DFT results

Formula  Space group  Case  Method  Remark  Result
tetragonal La<sub>3</sub>Y<sub>12</sub>Sc  P4/mmm  -  HSE06  -  near-Fermi-level density of states (DOS, window half-width ≈ 0.4 eV) 1.395 states/eV per atom
monoclinic HfV<sub>5</sub>  P2/m  -  LDA (VWN)  -  near-Fermi-level density of states (DOS, window half-width ≈ 0.4 eV) 1.591 states/eV per atom
tetragonal MgPt<sub>2</sub>Ga  P4/mmm  neutral Pt monovacancy, 32 atoms per supercell  HSE03  -  near-Fermi-level density of states (DOS, window half-width ≈ 0.4 eV) 0.238 states/eV per atom
tetragonal Mg<sub>5</sub>Sc<sub>3</sub>  I4/mmm  -  PBEsol  -  near-Fermi-level density of states (DOS, window half-width ≈ 0.4 eV) 0.876 states/eV per atom
monoclinic Sc<sub>2</sub>Pd<sub>2</sub>Ge  C2/c  Cu-on-Pd substitution, on 1 of 12 sublattice sites  HSE06  -  near-Fermi-level density of states (DOS, window half-width ≈ 0.4 eV) 0.352 states/eV per atom
rhombohedral Pd<sub>3</sub>AuBi<sub>2</sub>Sb<sub>6</sub>  R-3  -  r2SCAN  -  near-Fermi-level density of states (DOS, window half-width ≈ 0.4 eV) 0.370 states/eV per atom
trigonal Ta<sub>3</sub>TiV<sub>2</sub>C<sub>6</sub>  P3m1  Si-on-C substitution (site 2 of 6), on 1 of 24 sublattice sites  HSE06  doubtful: the cells may differ in a second way, such as a distortion that only some of them made, so their differences needn't come from the stated change  near-Fermi-level density of states (DOS, window half-width ≈ 0.4 eV) 0.278 states/eV per atom
trigonal GaAl<sub>2</sub>N<sub>2</sub>P  P3m1  neutral P self-interstitial, 24 atoms per supercell  r²SCAN+SOC  -  near-Fermi-level density of states (DOS, window half-width ≈ 0.4 eV) 0.072 states/eV per atom
tetragonal TiCo<sub>4</sub>Al<sub>5</sub>  P4/mmm  neutral Ti-on-Co antisite (site 2 of 2), 40 atoms per supercell  r2SCAN  -  near-Fermi-level density of states (DOS, window half-width ≈ 0.4 eV) 0.568 states/eV per atom
trigonal Ti<sub>5</sub>NbCN<sub>5</sub>  P3m1  neutral N monovacancy (site 5 of 5), 48 atoms per supercell  LDA  doubtful: the k-mesh, or the interpolation on it, may be too coarse  near-Fermi-level density of states (DOS, window half-width ≈ 0.4 eV) 0.402 states/eV per atom
A15 V<sub>3</sub>Au  -  Pd-on-Au substitution, on 1 of 8 sublattice sites  PBEsol  -  near-Fermi-level density of states (DOS, window half-width ≈ 0.4 eV) 1.377 states/eV per atom; spin polarization near E<sub>F</sub> 2.22 %; net spin magnetisation per cell 3.624 μ_B; maximum local spin moment 0.134 μ_B
orthorhombic BaLaGeSn  Amm2  -  PBEsol  -  near-Fermi-level density of states (DOS, window half-width ≈ 0.4 eV) 0.777 states/eV per atom
tetragonal Ag<sub>2</sub>MnSnS<sub>4</sub>  I-42m  Pb-on-Sn substitution, on 1 of 4 sublattice sites  r2SCAN  -  near-Fermi-level density of states (DOS, window half-width ≈ 0.4 eV) 0.144 states/eV per atom; spin polarization near E<sub>F</sub> 54.27 %; net spin magnetisation per cell 19.84 μ_B; maximum local spin moment 4.344 μ_B
ScAl2  P63/mmc  -  PBEsol  -  near-Fermi-level density of states (DOS, window half-width ≈ 0.4 eV) 0.597 states/eV per atom
monoclinic Zr<sub>3</sub>Ir<sub>2</sub>NiZn<sub>2</sub>Ga  Cm  neutral Ga-on-Ir antisite, 27 atoms per supercell  rev-vdW-DF2  -  near-Fermi-level density of states (DOS, window half-width ≈ 0.4 eV) 0.579 states/eV per atom
D022 TaAl3  I4/mmm  Sc substituting for Ta, 1 in 9  PBEsol  -  near-Fermi-level density of states (DOS, window half-width ≈ 0.4 eV) 0.229 states/eV per atom
cubic Hf<sub>3</sub>Zn<sub>3</sub>N  Fd-3m  -  BEEF-vdW  doubtful: the average over energy may be far from the value at the Fermi level itself, and can even change the other way  near-Fermi-level density of states (DOS, window half-width ≈ 0.4 eV) 0.598 states/eV per atom
Ba5SbP2  Fmmm  -  PBEsol  -  near-Fermi-level density of states (DOS, window half-width ≈ 0.4 eV) 0.611 states/eV per atom
tetragonal TiCoAl<sub>5</sub>  P4/mmm  neutral Co-on-Al antisite (11-fold site), 28 atoms per supercell  LDA  -  near-Fermi-level density of states (DOS, window half-width ≈ 0.4 eV) 0.476 states/eV per atom
RhPtCuAl  F-43m  Mn substituting for Cu, 1 in 8  PBEsol  -  near-Fermi-level density of states (DOS, window half-width ≈ 0.4 eV) 0.388 states/eV per atom; spin polarization near E<sub>F</sub> 4.94 %; net spin magnetisation per cell 4.575 μ_B; maximum local spin moment 3.644 μ_B
hexagonal Ni<sub>2</sub>Ge  P6<sub>3</sub>/mmc  Cr-on-Ge substitution, 16.7% Cr substitution  HSE06  doubtful: the cells may be in different spin or electronic states, so their differences needn't come from the stated change  near-Fermi-level density of states (DOS, window half-width ≈ 0.4 eV) 0.326 states/eV per atom; net spin magnetisation per cell 8.428 μ_B
Pt2AuTe3  P-3m1, No. 164  -  WC  -  near-Fermi-level density of states (DOS, window half-width ≈ 0.4 eV) 0.387 states/eV per atom
Au2AgInSb  P3m1  -  optB88-vdW  -  near-Fermi-level density of states (DOS, window half-width ≈ 0.4 eV) 0.378 states/eV per atom
trigonal Zr<sub>3</sub>Ti<sub>3</sub>GeSi<sub>2</sub>  P31m  -  r2SCAN  -  near-Fermi-level density of states (DOS, window half-width ≈ 0.4 eV) 0.679 states/eV per atom